MgCaGe (P63/mmc) was studied in GGA-PBEsol (remark: without LO-TO splitting), where its highest optical phonon frequency at Γ equals 303 cm-1.
Ga3AlPt4Ge4 (P-43m) was studied in PET-MAD-S 1.6 (machine-learned potential), where its vt (polycrystal) equals 1.411 km/s and its ΘD (elastic) equals 183.5 K.
Cd2BeS2Se (Imm2) was studied in r²SCAN, where its atomic volume equals 22.3 Å3/atom.
Within r²SCAN, Zr3RuPd2Al3 (P-62m) is found to have an electrical resistivity at 300 K of 47.2 uOhm cm.
Within MN15-L, AuTa2 (Fmmm) is found to have a calculated E_gap of 0.00 eV.
Within RPA@r2SCAN, ordered Ta1.25Nb0.75Pt (I4mm) is found to have a formation energy from the elements of -0.44 eV atom⁻¹.
Within r2SCAN+rVV10, Zn4CdS2Te3 (Cm) is found to have a formation energy from the elements of -0.68 eV atom⁻¹.
Pd2Zr (I4/mmm) (keeping the TiPd2 lattice) was studied in N12 (remark: without LO-TO splitting), where its highest optical phonon frequency at Γ equals 206 cm-1.